Within r²SCAN, ZrCo6Ge4Si2 (P-6m2) (+3% biaxial strain in the (0001) plane, other dimensions held) is found to have a DOS within ~0.4 eV of EF of 0.601 states/eV per atom, a total energy per atom referenced to zero strain of 26.81 meV per atom and a mean biaxial stress (tension positive) of 10.77 GPa. Sn2Cu4Sr (I4/mcm, No. 140) (+1.2% biaxial strain in the (001) plane) was studied in HSE12s, where its DOS within ~0.4 eV of EF equals 0.251 states/eV per atom and its mean biaxial stress (tension positive) equals 1.660 GPa. Within r²SCAN+rVV10, VMo3S8 (P63/mmc, No. 194) is found to have a DOS within ~0.4 eV of EF of 0.329 states/eV per atom and a ΔE relative to the Pmm2 configuration of 2.419 meV per atom. AuRhTa12Sb2 (Pmm2, No. 25) (+0.8% biaxial strain in the (001) plane) was studied in PBEsol, where its DOS within ~0.4 eV of EF equals 0.835 states/eV per atom, its total energy per atom referenced to zero strain equals 3.125 meV per atom and its mean biaxial stress (tension positive) equals 3.450 GPa. Within LDA, Pt3CrSe8 (C2/m, No. 12) is found to have a DOS within ~0.4 eV of EF of 0.301 states/eV per atom, a spin polarization near EF of 21.23 % and a largest local spin magnetic moment μ_spin of 2.635 μB. Ta12Cu3Ni (I4/mmm) was studied in TASK, where its DOS within ~0.4 eV of EF equals 0.783 states/eV per atom. Cu4Y3As4 (Immm, No. 71) was studied in HSE06, where its DOS within ~0.4 eV of EF equals 0.321 states/eV per atom. Nb4WCr3N4 (Amm2) (+1% uniaxial strain along [100]) was studied in PBEsol, where its DOS within ~0.4 eV of EF equals 0.381 states/eV per atom, its total energy per atom referenced to zero strain equals 1.598 meV per atom and its uniaxial stress σ (positive in tension) equals 4.479 GPa.